Simulation summary

- monoclinic ordered Sn₀.₂₅Ge₀.₂₅Si₀.₅O₂ in P2/m, no. 10, under biaxial strain of +1.2% in the (001) plane: MACE-MPA-0+D3(BJ) (machine-learned potential) V/N 9.5 Å³ per atom